Computed values

| Crystal | Method | Remark | Result |
|---|---|---|---|
| InAlP2 (110)/TiSb interface | r2SCAN with HSE06 band edges | this method failed its lab check | electron barrier 0.83 eV; hole barrier 1.40 eV |
| 1L-Bi2Se3 supported on Cu3Au (111) | r2SCAN+rVV10 with HSE06 band edges | this method failed a lab check: a barrier's change between two contacts, against spectra | electron barrier -0.96 eV |
| NiSi2 (110) on BiAlO3 (11-20) | r2SCAN+rVV10 with HSE06 band edges | this method failed a lab check: a barrier's change between two metals on one substrate | electron barrier 0.47 eV |
| NbAs (001) on NaMgAs (001) | r2SCAN+rVV10 with HSE06 band edges | this method failed a lab check: a barrier's change between two metals on one substrate | electron barrier 1.59 eV; hole barrier 0.16 eV |
| hexagonal C (0001) on Bi2O2Se (112) | r2SCAN+rVV10 with HSE06 band edges | this method failed a lab check: a barrier's change between two metals on one substrate | electron barrier 0.29 eV |
| 1L-Bi2Te3 supported on VTe2 | r2SCAN+rVV10 with HSE06 band edges | this method failed a lab check: a barrier's change between two contacts, against spectra | electron barrier -0.332 eV; hole barrier 0.77 eV |
| AlGaAs2 (110)/AuSb2 interface | r2SCAN with HSE06 band edges | this method failed its lab check | electron barrier 0.96 eV; hole barrier 0.78 eV |
| Hf2Cu on β-Ga2O3(100) | r2SCAN with HSE06 band edges | this method failed its lab check | electron barrier -0.09 eV |
| Ti2Cu3 on AlGaSb2(001) | r2SCAN with HSE06 band edges | this method failed its lab check | electron barrier 0.02 eV; hole barrier 0.83 eV |
| CdZnTe2 (001)/Sm interface | r2SCAN with HSE06 band edges | this method failed a lab check: a barrier's change between two contacts on one III–V crystal; this method failed a lab check: a barrier's change between two nitrides or other such compounds on Si or Ge; 4f levels left out | electron barrier 0.18 eV |
| PtSe2 (0001) on PbS (111) | r2SCAN+rVV10 with HSE06 band edges | this method failed a lab check: a barrier's change between two metals on one substrate | electron barrier 0.32 eV; hole barrier -0.02 eV |
| AlGaAs2 (110)/Y interface | r2SCAN with HSE06 band edges | this method failed a lab check: a barrier's change between two contacts on one III–V crystal; this method failed a lab check: a barrier's change between two nitrides or other such compounds on Si or Ge | electron barrier 0.58 eV |
| I4/mcm Ta2B(001) on Pnma CsPbBr3(010) | r2SCAN+rVV10 with HSE06 band edges | this method failed a lab check: a barrier's change between two metals on one substrate | electron barrier 0.50 eV |
| AuZn (110) on BiAlO3 (11-20) | r2SCAN+rVV10 with HSE06 band edges | this method failed a lab check: a barrier's change between two metals on one substrate | electron barrier 0.82 eV |
| a-Sc0.7Ge0.3O1.65 gate dielectric on GaN | r2SCAN with hybrid band edges | a learned potential made the glass; this method failed a lab check: barrier for electrons | electron barrier 1.485 eV |
| TaTe2 (20-1) on PbSe (110) | r2SCAN+rVV10 with HSE06 band edges | this method failed a lab check: a barrier's change between two metals on one substrate | electron barrier 0.12 eV; hole barrier 0.03 eV |
| CdZnTe2 (001)/MgCu2 interface | r2SCAN with HSE06 band edges | this method failed its lab check | electron barrier 0.42 eV; hole barrier 1.06 eV |
| Ga2AsP (110)/Ta2B interface | r2SCAN with HSE06 band edges | this method failed its lab check | electron barrier 0.84 eV; hole barrier 0.97 eV |
| Ca on InAlAs2(110) | r2SCAN with HSE06 band edges | this method failed a lab check: a barrier's change between two contacts on one III–V crystal; this method failed a lab check: a barrier's change between two nitrides or other such compounds on Si or Ge | electron barrier 0.13 eV |
| InAlAs2 (001)/Hf2Au interface | r2SCAN with HSE06 band edges | this method failed its lab check | electron barrier 0.41 eV; hole barrier 0.95 eV |
| ZrSiSe (001) on Bi2S3 (100) | r2SCAN+rVV10 with HSE06 band edges | this method failed a lab check: a barrier's change between two metals on one substrate | electron barrier 0.08 eV |
| Yb on c-BN(110) | r2SCAN with HSE06 band edges | this method failed its lab check | electron barrier 2.22 eV; hole barrier 3.56 eV |
| LaSn3 (110) on Pb2ZrTiO6 (100) [perovskite (110)] | r2SCAN+rVV10 with HSE06 band edges | this method failed a lab check: a barrier's change between two metals on one substrate | electron barrier 0.38 eV; hole barrier 2.73 eV |
| P4/nmm HfSiS(001) on Pbca ZnAs(100) | r2SCAN+rVV10 with HSE06 band edges | this method failed a lab check: a barrier's change between two metals on one substrate | electron barrier 0.30 eV; hole barrier 0.61 eV |
| Fe4N (100) on Bi2GeO5 (100) | r2SCAN+rVV10 with HSE06 band edges | this method failed a lab check: a barrier's change between two metals on one substrate | electron barrier 1.09 eV |
| ZrSi on AlGaAs2(001) | r2SCAN with HSE06 band edges | this method failed a lab check: a barrier's change between two contacts on one III–V crystal; this method failed a lab check: a barrier's change between two nitrides or other such compounds on Si or Ge | electron barrier 0.77 eV; hole barrier 0.97 eV |
| 1L-BiOBr supported on Ru (0001) | r2SCAN+rVV10 with HSE06 band edges | this method failed a lab check: a barrier's change between two contacts, against spectra | electron barrier -0.598 eV |
| Rh (001) bonded to YAlO3 (010) | r2SCAN+rVV10 with HSE06 band edges | - | electron barrier 3.76 eV |
| a-Ti0.9Ta0.1O2.05 gate dielectric on GaN | r2SCAN with hybrid band edges | a learned potential made the glass; this method failed a lab check: barrier for electrons | electron barrier 0.624 eV |
| amorphous Ti1O1.71N0.19 on Ge7Sn | r2SCAN with hybrid band edges | a learned potential made the glass; this method failed its lab check | electron barrier 1.462 eV |
| Nb3B4 (101) on Ge4As2Te7 (0001) | r2SCAN+rVV10 with HSE06 band edges | this method failed a lab check: a barrier's change between two metals on one substrate | electron barrier 0.28 eV |
| Pnma SrNbO3(101) on F-43m BN(100) | r2SCAN+rVV10 with HSE06 band edges | this method failed a lab check: a barrier's change between two metals on one substrate | electron barrier 3.85 eV; hole barrier 1.94 eV |